DFT results

| Compound | Space group | Case | Method | Remark | Result |
|---|---|---|---|---|---|
| W substituting for Rh at the Σ5 (310)[001] symmetric tilt grain boundary in CsCl-type RhAl | - | one solute atom per 0.84 nm² | DFT-PBEsol | not checked against measurements | Rice-Wang change in the work of separation per solute atom (negative if embrittling) (solute at its most stable site on either fracture surface) 0.79 eV |
| pair of neutral Si and Ag atoms in vacuum | - | lowest electronic state found, classical scattering by the repulsive part of the potential, by centre-of-mass energy | scalar-relativistic Hartree-Fock | not checked against measurements | momentum-transfer cross section (at 100 eV) 3.68 Å²; momentum-transfer cross section (at 300 eV) 2.31 Å²; momentum-transfer cross section (at 1000 eV) 1.17 Å²; momentum-transfer cross section (at 3000 eV) 0.561 Å² |
| Ru ad-cluster of 2 atoms on a freestanding MoS2 sheet one layer thick, lacking one in 16 of its top S atoms | - | lowest form found, unreacted with the surface | r²SCAN+rVV10 | this method missed its lab check; each separated part has a vacancy of its own | binding energy per atom against isolated adatoms (positive if bound) -0.57 eV; energy to detach one atom as an isolated adatom -1.13 eV |
| (101) surface of α-cristobalite SiO2 with a single-silanol density of 4.9 nm⁻² | - | ordered monolayer of the silanetriol C12H12O3Si (O-H* + R-Si(OH)3 → O-Si(OH)2R* + H2O, R = biphenyl-4-yl) | optB88-vdW on rev-vdW-DF2 geometries | not checked against measurements; the silanes aren't cross-linked; a small difference, which magnifies errors; at one density or more, includes a rearrangement of the surface | reaction energy per added molecule (on going from 2.45 to 4.90 per nm², negative if favourable) -1.2 eV |
| aqueous [Co(SO4)(H2O)5] | - | octahedral, quartet, ligand bound by 1 sulfuryl O; ligand, in any protonation state: sulfate | B3LYP-D4/C-PCM with no outer waters | - | highest harmonic wavenumber 3828 cm-1 |
| loss of one H atom from adsorbed CH2NC(CH3)NC to the Ir(111) surface, leaving CHNC(CH3)NC* and H* | - | - | rev-vdW-DF2 | - | C-H distance in the transition state (breaking bond) 1.45 Å; magnitude of the transition state's imaginary frequency (rigid slab) 665 cm-1; net Bader charge on the adsorbate in the transition state -0.55 e; zero-point correction to the forward barrier -0.14 eV |
| gaseous ScI(OH) | - | name: hydroxoiodoscandium | ωB97M-V//ωB97X-D3(BJ) | not checked against measurements | adiabatic electron affinity 1.14 eV |
| VSi2 | P6222 | jump of one host V atom into a neighboring V vacancy, 3.09 Å jump with fractional vector 0.5, 0, -0.33 | r²SCAN + a wind-force scattering model | this method missed its lab check; rough, as the atom's moment jumps along the path; not relaxed in its magnetic state; its sign is often wrong in transition metals | electron-wind coefficient K, the wind's effective charge times the resistivity (negative if pushed along the electron flow) (current along the jump) -135 μΩ cm; electron-wind coefficient K, the wind's effective charge times the resistivity (negative if pushed along the electron flow) (current along c) -18 μΩ cm; electron-wind coefficient K, the wind's effective charge times the resistivity (negative if pushed along the electron flow) (current across c) -236 μΩ cm |
| Cu2O(100) slab with 5.6 bridge-bonded OH per nm² (native Cu oxide model) | - | reaction O-H* + MoF6 → O-MoF5* + HF, 1.43 nm² cell, gas at 10 Pa | transition-state theory on rev-vdW-DF2//r²SCAN+rVV10 | this method missed its lab check on sticking probabilities; a spin crossing wasn't calculated; a structure isn't fully relaxed; an electron probably moves on adsorption; the adsorbed molecule is an ion | Arrhenius activation energy of the reaction from the adsorbed state (250 °C) 0.58 eV; log10 of the rate constant of the reaction from the adsorbed state in s⁻¹ (250 °C) 6.1 |
| amorphous phase of In-Ga-Zn-O with 1:4:1 cation stoichiometry | - | O atom (bonded to 3 Ga; 2.79 Å from the defect) at an O vacancy (charge 0; the missing O was bonded to 3 Ga; nearest metals Ga at 1.4 Å, Ga at 1.6 Å, Ga at 2.1 Å, Ga at 2.8 Å and Ga at 3.4 Å) | HSE06 on r²SCAN geometries | such values missed their lab check; a learned potential made the glass | quadrupole coupling C_Q of ¹⁷O 6.23 MHz |
| amorphous phase of In-Ga-Zn-O with 1:3:2 cation stoichiometry | - | O atom (neighbours Ga at 1.81 Å (which has 4 O), Zn at 2.01 Å (4 O), In at 2.17 Å (6 O)), defect-free, quenched sample 1, 1 eV broadening, energy scale calibrated to ZnO's measured peak | LAK with a full core hole on r²SCAN geometries | not checked against measurements; a learned potential made the glass | peak cross-section of the O K-edge absorption (1st of 4 peaks) 1.04 Mb; peak cross-section of the O K-edge absorption (2nd of 4 peaks) 0.53 Mb; peak cross-section of the O K-edge absorption (3rd of 4 peaks) 0.80 Mb; peak cross-section of the O K-edge absorption (4th of 4 peaks) 0.52 Mb |
| one Rh atom on free-standing graphene with a Stone-Wales defect | - | at the transition state for passing through | r²SCAN+rVV10 | the atom heals the defect | distance from the sheet's mid-plane 0.69 Å; Bader charge of Rh 0.50 e; Hirshfeld moment of Rh 0.03 μB; net spin moment 1 μB; shortest Rh-C distance 1.85 Å; deformation energy of the sheet 8.08 eV |
| pair of neutral Ir and Pb atoms in vacuum | - | lowest electronic state found, relative to the separate atoms | scalar-relativistic LDA | not checked against measurements | interaction energy (1 Å apart) 369.0 eV; interaction energy (1.1 Å apart) 234.9 eV |
| PtAl2 | Fm-3m, #225 | interstitial Cl atom, under 1 bar each of HCl and H2, if no compound forms | r²SCAN+rVV10 on rescaled r²SCAN geometries | not checked against measurements; a lower, broken-up form of the interstitial isn't counted | log10 of the solubility in Cl atoms per host atom (100 °C) -45.8; log10 of the solubility in Cl atoms per host atom (400 °C) -26.8; log10 of the solubility in Cl atoms per host atom (800 °C) -17.8 |
| adsorbate-free Si(100) with buckled Si-Si dimers in a p(2×2) arrangement | - | surface Si atom (bonded to 3 Si, and to Cl of the adsorbate; 0.5 Å below the adsorbate-free surface's top heavy atom; one of 2 alike) beside intact adsorbed InCl3, coverage 0.85 per nm² | r²SCAN ΔSCF on r²SCAN+rVV10 geometries | its lab check passed, but had no case like this; partly dissociated, with a bond stretched by over 18%; at best metastable, as a reacted form is lower | core-level Si 2p3/2 binding energy (from the vacuum level of the adsorbate-free surface, calibrated to one measured line) 104.89 eV; core-level Si 2p3/2 binding-energy shift (relative to the substrate's own line) 0.65 eV; initial-state part of the Si 2p3/2 shift (relative to the substrate's own line) 0.47 eV; final-state (screening) part of the Si 2p3/2 shift (relative to the substrate's own line) 0.18 eV |
| bare Ru(0001) | - | reaction Hf(NMe2)4 → Hf(NMe2)3* + NMe2* (Hf(NMe2)4 = tetrakis(dimethylamido)hafnium) at a full inhibitor layer of chlorotrimethylsilane (bound by SiMe3Cl → SiC3H8Cl* + ½ H2; 1.9 per nm²), 1.57 nm² cell | r²SCAN+rVV10 | not checked against measurements; an unconfirmed saddle; other bonds change too; the inhibitors move aside, over an unknown barrier | transition-state energy (relative to the separated reactants) -1.77 eV; shift of the transition-state energy by the inhibitor (inhibited less uninhibited surface, each at its best site) 1.43 eV |